Calculations on geikielite (MgTiO3) (-2.4% axial strain in the [1-100] direction) with rigid-ion Morse (force field) yield a total energy per atom referenced to zero strain of 5.121 meV/atom and a stress along the uniaxial loading direction (positive for tension) of -6.543 GPa.